First-principles data

HoScO3 [Pnma]; the Bethe-Salpeter equation for an X-ray absorption spectrum (on r2SCAN's bands) (remark: at one of O's 2 sites); cross-section at the first peak of the O K edge by the Bethe-Salpeter equation: 1.86 Mb